| Compound | Symmetry | Functional | Remark | Bulk over shear modulus | Longitudinal sound speed [km/s] | Transverse sound speed [km/s] | Mean sound speed [km/s] | Debye temperature [K] | Minimum lattice thermal conductivity [W/(m K)] |
|---|---|---|---|---|---|---|---|---|---|
| orthorhombic Ti3Mn4Si4 (titanium manganese silicide) | Immm, orthorhombic | r2SCAN | metallic, and in good metals electrons carry most of the heat | 1.56 | 7.09 | 4.17 | 4.62 | 573 | 1.5 |
| monoclinic CoP2 (cobalt phosphide) | P2_1/c, monoclinic | r2SCAN | - | 1.27 | 8.33 | 5.16 | 5.69 | 722 | 1.9 |
| hexagonal YPdP (yttrium palladium phosphide) | P6_3/mmc, hexagonal | r2SCAN | metallic, and in good metals electrons carry most of the heat | 2.46 | 5.32 | 2.73 | 3.06 | 343 | 0.85 |
| monoclinic intermetallic Ba6PtAg2 | P2_1/c, monoclinic | r2SCAN | metallic, and in good metals electrons carry most of the heat | 2.46 | 2.11 | 1.08 | 1.21 | 101 | 0.19 |
| trigonal Rb2HfF6 (rubidium hafnium fluoride) | P-3m1, trigonal | r2SCAN | - | 1.89 | 3.10 | 1.73 | 1.92 | 222 | 0.55 |
| orthorhombic CaV2O5 (calcium vanadium oxide) | Pmmn, orthorhombic | r²SCAN+U | - | 1.64 | 6.28 | 3.64 | 4.04 | 518 | 1.4 |
| WAl6Ge | Pm-3 | r2SCAN | metallic, and in good metals electrons carry most of the heat | 1.25 | 6.82 | 4.24 | 4.67 | 557 | 1.4 |
| Mg3ZnSn2 | Ibam | r2SCAN | metallic, and in good metals electrons carry most of the heat | 3.02 | 3.89 | 1.86 | 2.10 | 220 | 0.53 |
| cubic Sr3NF3 | Pm-3m, cubic | r2SCAN | - | 1.54 | 5.44 | 3.21 | 3.56 | 394 | 0.91 |
| RbNd2CuS4 | Cmcm | r2SCAN | - | 1.76 | 4.48 | 2.55 | 2.83 | 287 | 0.62 |
| orthorhombic intermetallic Ti2Sn3 | Cmce, orthorhombic | r2SCAN | metallic, and in good metals electrons carry most of the heat | 1.84 | 4.79 | 2.69 | 2.99 | 323 | 0.74 |
| hexagonal Ti6NiP2 (titanium nickel phosphide) | P-62m, hexagonal | r2SCAN | metallic, and in good metals electrons carry most of the heat | 1.73 | 7.44 | 4.26 | 4.73 | 574 | 1.5 |
| monoclinic Y6GeAs2Te3 | C2/m, monoclinic | r²SCAN+rVV10 | metallic, and in good metals electrons carry most of the heat | 1.54 | 4.80 | 2.83 | 3.14 | 312 | 0.65 |
| hexagonal intermetallic ThPdAl | P-62m, hexagonal | r2SCAN | metallic, and in good metals electrons carry most of the heat | 2.65 | 4.20 | 2.10 | 2.36 | 253 | 0.61 |
| orthorhombic intermetallic Sr2Pd4Al5 | Pnma, orthorhombic | r2SCAN | metallic, and in good metals electrons carry most of the heat | 2.24 | 4.92 | 2.61 | 2.91 | 321 | 0.77 |
| monoclinic RhP3O9 | Cc, monoclinic | r2SCAN | - | 1.57 | 6.19 | 3.64 | 4.03 | 521 | 1.4 |